[TASK] Si dangling bond (backed by three N) near the interface of SiO2 on Si3N4 (model 2), 2.3 Å into the a-Si₃N₄ from interface 1 (remark: one site in one model; shallow levels aren't counted): stable charge with the Fermi level at the VBM of amorphous Si3N4 = 1 e, stable charge with the Fermi level at the CBM of amorphous Si3N4 = -1 e